DFT results

LAK on r2SCAN geometries predicts that Ti-doped InGaZnO₄ (R3m, 6.25% of In sites, 7.7×10²⁰ cm⁻³) (crystal with Ga and Zn in separate layers, periodic array of neutral dopants, at the undoped r2SCAN lattice, no spin-orbit coupling) (remark: not checked against measurements; dopant states pin the Fermi level, so the carrier count is an estimate) has a mean energy of the second-lowest Ti d level in the conduction band (above the valence band edge) of 3.05 eV, a bottom of the second-lowest Ti d level in the conduction band (above the valence band edge) of 2.93 eV, a top of the second-lowest Ti d level in the conduction band (above the valence band edge) of 3.18 eV, a filling of the second-lowest Ti d level in the conduction band of 0.0 % and a share on Ti of the second-lowest Ti d level in the conduction band of 81 %.

LAK on r2SCAN geometries predicts that SnO2 (P42/mnm) with Ti on 3.12% of the Sn sites (8.6×10²⁰ cm⁻³) (periodic array of neutral dopants, at the undoped r2SCAN lattice, no spin-orbit coupling) (remark: not checked against measurements) has a mean energy of the second-lowest Ti d level in the conduction band (above the valence band edge) of 3.63 eV, a bottom of the second-lowest Ti d level in the conduction band (above the valence band edge) of 3.57 eV, a top of the second-lowest Ti d level in the conduction band (above the valence band edge) of 3.68 eV, a filling of the second-lowest Ti d level in the conduction band of 0.0 % and a share on Ti of the second-lowest Ti d level in the conduction band of 83 %.

TASK on r2SCAN geometries gives InGaZnO4 (R3m) with Ti on 6.25% of the Ga sites (7.7×10²⁰ cm⁻³) (crystal with Ga and Zn in separate layers, periodic array of neutral dopants, at the undoped r2SCAN lattice, no spin-orbit coupling) (remark: not checked against measurements; dopant states pin the Fermi level, so the carrier count is an estimate) a mean energy of the second-lowest Ti d level in the conduction band (above the valence band edge) of 3.61 eV, a bottom of the second-lowest Ti d level in the conduction band (above the valence band edge) of 3.60 eV, a top of the second-lowest Ti d level in the conduction band (above the valence band edge) of 3.61 eV, a filling of the second-lowest Ti d level in the conduction band of 0.0 % and a share on Ti of the second-lowest Ti d level in the conduction band of 86 %.

TASK on r2SCAN geometries predicts that In2O3 (Ia-3) with Ti on 6.25% of the In sites (1.9×10²¹ cm⁻³) (periodic array of neutral dopants, site beside 6 O, at the undoped r2SCAN lattice, site symmetry 2, no spin-orbit coupling) (remark: not checked against measurements; another form is close in energy, and other methods may prefer it; dopant states pin the Fermi level, so the carrier count is an estimate) has a mean energy of the second-lowest Ti d level in the conduction band (above the valence band edge) of 4.48 eV, a bottom of the second-lowest Ti d level in the conduction band (above the valence band edge) of 4.23 eV, a top of the second-lowest Ti d level in the conduction band (above the valence band edge) of 5.08 eV, a filling of the second-lowest Ti d level in the conduction band of 0.0 % and a share on Ti of the second-lowest Ti d level in the conduction band of 76 %.